non-crystalline In-Zn oxide of metal composition In:Zn = 1:2, O atom (bonded to 4 Zn; 3.10 Å from the defect) at an O vacancy (charge 0; the missing O was bonded to 4 Zn; nearest metals Zn at 1.4 Å, Zn at 1.6 Å, Zn at 1.7 Å, Zn at 2.3 Å and Zn at 3.1 Å) by r2SCAN (remark: such values missed their lab check; a learned potential made the glass) -> ¹⁷O quadrupole coupling constant (C_Q) -1.57 MHz, quadrupolar asymmetry 0.27
the reaction HI* → H* + I* on Ru/Si-terminated CsCl-type RuSi(110) precovered with 5.1 I per nm², 0.97 nm² cell by harmonic transition-state theory on rev-vdW-DF2 (remark: this method missed its lab check on clean surfaces' barriers; the layer rearranges into a higher form than its reference, and a lower one may exist) -> log10 of the reverse rate coefficient in s⁻¹ per surface site at 300 °C, for unit coverages of the reacting species 9.2
the product complex of the gas-phase ligand exchange W(CH3)6 + BH3 → WH(CH3)5 + BH2CH3, singlet by ωB97X-D3(BJ) -> ΔS with respect to the free reactants at 298 K and 1 bar -162.4 J/(mol K), length of the additional W-B bond between the two reactants 2.50 Å, Mayer bond order of the additional W–B bond between the two reactants 0.50, length of the additional W-H bond between the two reactants 1.89 Å, Mayer bond order of the additional W–H bond between the two reactants 0.43, total Hirshfeld charge of the reactant 1 fragment 0.10 e
cubic zirconium(III) nitride (ZrN) in No. 225, vanadium interstitial defect by PBEsol on r2SCAN geometries (remark: not checked against measurements) -> solution energy of V relative to bulk V 7.69 eV
corundum (aluminum(III) oxide), Zn_Al-Si_Al associate, charge -1, spin 1/2, about C1 symmetry, nucleus: O with 3 Al at 1.79 to 1.91 Å, 2.36 Å from the atom with the most spin by r2SCAN on HSE06 geometries (remark: this charge is never the stable one) -> quadrupolar coupling constant χ of oxygen-17 2.43 MHz, spin density integrated over the atom's Voronoi cell 0.098 electrons
monolayer-H-terminated 4H-SiC(000-1), one H per surface C atom, after adsorbing 1.0 O per nm², 0.98 nm² surface cell by r2SCAN+rVV10 (remark: a rebuilt layer, which a real surface needn't reach; on the hexagonally stacked one of this polytype's two terraces) -> number of broken back bonds per cell 3
orthorhombic MgZnO2 in No. 26, point defect Y_Zn, ordered alloy, chemical potentials referenced to the elemental phases by r2SCAN with HSE06 band edges (remark: not checked against measurements) -> defect formation enthalpy with the Fermi energy at midgap -4.67 eV, defect charge state q (E_F at midgap) 1 e
a-InGaZnO (In:Ga:Zn = 1:3:6), Zn atom (bonded to 4 O at 1.92 to 2.05 Å) (the lower in coupling of 2 such), defect-free, melt-quenched sample 7 by LAK on r2SCAN geometries (remark: such values missed their lab check; a learned potential made the glass; the sign means little, as η is near 1) -> C_Q(⁶⁷Zn) 21.4 MHz
rutile TiO2 in P42/mnm, Ru on Ti's site, charge +1, spin 3/2, about D2h symmetry, nucleus: Ru with 6 O at 1.92 to 1.96 Å, part of the defect and with the most spin by DD-PBE0 on HSE06 geometries -> spin density integrated over the atom's Voronoi cell 1.980 electrons
a-InGaZnO (In:Ga:Zn = 2:1:3), O atom (of a hydroxyl; neighbours Ga at 2.02 Å (which has 6 O), Zn at 2.08 Å (4 O); H at 0.987 Å; 0.99 Å from the defect) at interstitial H (charge +1; as a hydroxyl; nearest metals Zn at 2.3 Å, Ga at 2.5 Å, Ga at 2.6 Å, In at 2.6 Å and In at 2.9 Å) by HSE06 on r2SCAN geometries (remark: such values missed their lab check; a learned potential made the glass) -> ¹⁷O quadrupole coupling constant (C_Q) -4.90 MHz, quadrupolar asymmetry 0.50
rutile tin(IV) oxide, point defect Fe_Sn, net magnetization 4 μB (q = 0), 5 μB (q = -1) by DD-r2SCAN (remark: from an extrapolated curve; such barriers missed their lab check, and real ones can be far lower) -> E_b,p (classical, CC diagram, q = -1 before capture) 0.05 eV
SiGe (F-43m) with Se on 3.12% of the Ge sites (7.3×10²⁰ cm⁻³), ordered alloy, periodic array of neutral dopants, at the undoped r2SCAN lattice, no spin-orbit coupling by HSE06 on r2SCAN geometries (remark: not checked against measurements) -> calculated bandgap of the undoped material 1.091 eV
TaB2 in P6/mmm, Sn migration by the vacancy mechanism, on Ta's site, paired with a vacancy of Ta by r2SCAN -> Bader charge of Sn in the lowest-energy configuration 1.26 e, local magnetic moment on Sn in the most stable configuration 0 Bohr magnetons, relaxation volume in the lowest-energy state 2.3 Å3, closest Sn-B contact in the lowest-energy structure 2.33 Å, closest Sn-Ta contact in the lowest-energy structure 2.97 Å
COOH adsorbed on Ir(111) precovered with 1.9 (Cp) per nm², 1.61 nm² cell by rev-vdW-DF2 (remark: this method missed its lab check on clean surfaces; the layer has a lower arrangement that the search missed; the clean surface's cell may differ in width) -> coverage-induced change in adsorption energy from the clean surface (positive if weaker) 0.00 eV
gallium mononitride (GaN), Zn_Ga-Fe_Ga associate, charge 0, spin 2, about C1 symmetry, nucleus: Ga with 4 N at 1.94 to 1.96 Å, 3.2 Å from the atom with the most spin by r2SCAN on HSE06 geometries -> nuclear quadrupole coupling constant (NQCC) of gallium-69 7.76 MHz, spin density integrated over the atom's Voronoi cell 0.017 electrons
fluorinated wurtzite ZnO(0001), with 5.6 bridging F per nm², etch step *ZnF + *O + HF(g) + H2O(g) → *ZnF-F + *O-H + H2O(g), where F is shared with Zn and Zn (HF splitting its H-F bond over ZnF and O, with H2O as the proton's relay), at a site with one O that starts bonded to Zn at 1.94, Zn at 2.01, Zn at 2.04 and Zn at 2.05 Å, 1.08 nm² cell by HSE06-D3(BJ)//r2SCAN+rVV10 (remark: the polar slab has an unscreened field; the saddle covers only a later part of the step) -> calculated transition-state bandgap of the thin slab with surface states 2.96 eV
O diffusion along the metastable form of the coincidence interface of Mo(110) with two sheets of graphene, 16:22 surface unit cell match, twist angle 6.2°, graphene strain -0.1% and -2.6% by r2SCAN+rVV10 (remark: the same calculation in r2SCAN missed its lab check; an idealized interface; some host atoms leave their sites in the lowest form; the clean interface may be only metastable) -> energy of O in the interstitial position above its ground-state configuration there 0.00 eV
clean monoclinic ZrO2(-111) slab, C atom (bonded to 3 H and N; C-N 1.46 Å; one of 7 alike) of intact adsorbed Ti(NMe2)4, adsorbed at an areal density of 0.75/nm² by PBEsol ΔSCF on r2SCAN+rVV10 geometries (remark: not checked against measurements) -> ΔBE(C 1s) referenced to C with 3 H neighbors and one N neighbor in gaseous Ti(NMe2)4, 8-atom average -0.53 eV
amorphous ZrO2 film on amorphous SiO2, O atom (bonded to 1 H at 0.97 Å and 3 Zr at 2.16 to 2.37 Å; bonded to the added H; 4.5 Å into the amorphous ZrO2 from the interface) at interstitial H (charge +1; 4.6 Å into the amorphous ZrO2 from the interface) in a stack by r2SCAN ΔSCF on HSE06 geometries (remark: atoms' shifts narrowly missed their lab check; one small model of the interface) -> O 1s core-level shift with respect to the mean binding energy in the interior of a-ZrO2 without the defect 1.92 eV
a-InGaZnO (In:Ga:Zn = 5:1:6), O atom (bonded to 1 In, 1 Ga and 2 Zn; 2.89 Å from the defect) at an O vacancy (charge +2; the missing O was bonded to 2 In and 2 Zn; nearest metals Zn at 2.2 Å, In at 2.2 Å, Zn at 2.6 Å, In at 2.6 Å and Ga at 3.3 Å) by r2SCAN (remark: such values missed their lab check; a learned potential made the glass) -> ¹⁷O quadrupole coupling constant (C_Q) -3.24 MHz, quadrupolar asymmetry 0.69
gas-phase conversion of W(NH2)Cl4 to W(NH2)2Cl3 via protonolysis by NH3 with release of HCl by ωB97M-V//ωB97X-D3(BJ) (remark: this method missed its lab check on transition metals' reaction enthalpies; strong spin-orbit coupling is left out) -> reaction enthalpy ΔH_r (298 K) 9.4 kJ/mol, Gibbs free energy of reaction at 100 °C and 1 bar 12.8 kJ/mol, Gibbs free energy of reaction at 200 °C and 1 bar 13.3 kJ/mol, Gibbs free energy of reaction at 300 °C and 1 bar 13.5 kJ/mol, Gibbs free energy of reaction at 400 °C and 1 bar 13.6 kJ/mol
an O vacancy near the interface of Al2O3 on cation-terminated In0.5Ga0.5As(001), 0.1 Å into the In0.5Ga0.5As from interface 1, the upper cation-terminated (001) face of In0.5Ga0.5As against Al2O3 by HISS (remark: one site in one model; one charge is only metastable; the same calculation in HSE06 missed its lab check) -> ε(+2/0) − E_VBM, In0.5Ga0.5As -0.13 eV, ε(+1/0) − E_VBM, In0.5Ga0.5As -0.27 eV, ε(0/-1) − E_VBM, In0.5Ga0.5As 3.20 eV, ε(0/-2) − E_VBM, In0.5Ga0.5As 2.33 eV, ε(-1/-2) − E_VBM, In0.5Ga0.5As 1.46 eV
C6H6* on TiSi2(131) (C54 phase, Si/Ti termination, cell with a < b < c) by detailed balance with unit sticking on optB88-vdW//rev-vdW-DF2 (remark: the same calculation in rev-vdW-DF2 missed its lab check on binding energies) -> log10 k_des (s⁻¹) at 200 °C 2.4, log10 k_des (s⁻¹) at 300 °C 4.9, log10 k_des (s⁻¹) at 400 °C 6.6
reaction Ru(acac)2(CO)2* → Ru(acac)(CO)2* + acac* on Ru(10-15) precovered with 1.2 acac per nm², 1.69 nm² cell, acac: acetylacetonate by optB88-vdW//rev-vdW-DF2 (remark: the same calculation in rev-vdW-DF2 missed its lab check on clean surfaces' barriers; the clean surface was searched harder than the layer; DFT didn't follow the whole path; it binds differently on the clean surface; the clean surface's value is doubtful) -> transition-state destabilization relative to the clean surface, both energies referenced to the gas (positive = less stable) 0.82 eV
the gas-phase protolysis B(CH3)(OCH3)2 + CH3OH → B(OCH3)3 + CH4 by PW6B95-D3(BJ)//ωB97X-D3(BJ) -> reaction enthalpy ΔH_r (298 K) -126.6 kJ/mol
SiO2(101) (α-cristobalite, single SiOH: 4.9 nm⁻²), C atom (in C4H10O2Sb; bonded to 3 H and C; one of 2 alike) of the adsorbed product of the step O-H* + Sb(OEt)3 → O-Sb(OEt)2* + EtOH, adsorbed at an areal density of 0.61/nm² by r2SCAN ΔSCF on r2SCAN+rVV10 geometries (remark: its lab check passed, but had no case like this; the product may have lower forms; less sure, as electrons probably drifted into a level that the hole pulls down) -> C 1s BE (vs. E_vac of the adsorbate-free surface, one-point calibration to experiment) 290.02 eV
reaction Cu(hfac)2* + H* → Cu(hfac)* + Hhfac* on Al/Cu-terminated η2-CuAl(001) (axes b < c < a), Hhfac: hexafluoroacetylacetone (enol), hfac: hexafluoroacetylacetonate by harmonic transition-state theory on rev-vdW-DF2 (remark: this method missed its lab check on barriers) -> base-10 logarithm of the per-site forward rate constant in s⁻¹ at 200 °C and unit coverages -2.7, base-10 logarithm of the per-site forward rate constant in s⁻¹ at 300 °C and unit coverages 0.2, base-10 logarithm of the per-site forward rate constant in s⁻¹ at 400 °C and unit coverages 2.2, log10 of the reverse rate coefficient in s⁻¹ per surface site at 300 °C, for unit coverages of the reacting species -8.1
wurtzite AlN in P63mc, C on N's site next to Li on Al's site, charge 0, spin 1/2, about Cs symmetry, nucleus: Al with 3 N at 1.87 to 1.89 Å and 1 C at 2.21 Å, 2.21 Å from the atom with the most spin, mean of 2 alike by DD-PBE0 on HSE06 geometries (remark: this charge is never the stable one; the isotropic part lacks core polarization) -> ²⁷Al Fermi contact coupling A_iso 23.7 MHz, b(²⁷Al) = (A_∥ − A_iso)/2 9.37 MHz
Al(CH3O)I* dissociation to Al(CH3O)* + I* on the (110) face of Al-terminated D0₂₃ (ZrAl3-type) ZrAl3 by optB88-vdW//rev-vdW-DF2 (remark: this method puts whole depositions too far uphill) -> surface reaction energy ΔE, each adsorbate in its own cell 0.38 eV
cubic ScAl in No. 221, point defect Na_Al by r2SCAN (remark: not checked against measurements) -> dissolution energy of Na with elemental bulk Na and Al as reference states 1.82 eV
non-crystalline Ga-Zn oxide of metal composition Ga:Zn = 2:1, O atom (bonded to 2 Ga and 1 Zn; 3.08 Å from the defect) at an O vacancy (charge 0; the missing O was bonded to 3 Ga; nearest metals Ga at 1.4 Å, Ga at 1.9 Å, Ga at 2.7 Å, Zn at 3.2 Å and Ga at 3.5 Å) by r2SCAN (remark: such values missed their lab check; a learned potential made the glass) -> ¹⁷O quadrupole coupling constant (C_Q) 5.08 MHz, quadrupolar asymmetry 0.41
NbAl3 in I4/mmm, Zr migration by the vacancy mechanism, on Al's site, paired with a vacancy of Al by PBEsol on r2SCAN geometries (remark: the same calculation in r2SCAN missed its lab check) -> extrinsic diffusion activation energy (fixed vacancy concentration) 1.17 eV